Computed values

PBEsol predicts that the (11-20) facet of ordered Hg<sub>0.25</sub>Zn<sub>0.75</sub>S<sub>0.75</sub>Se<sub>0.25</sub> in R3m, rhombohedral (3.9-Å-thick slab) has a CBM depth below vacuum of 3.74 eV.
HSE12 gives a sheet of Sn2PtS6 a CBM depth below vacuum of 4.33 eV.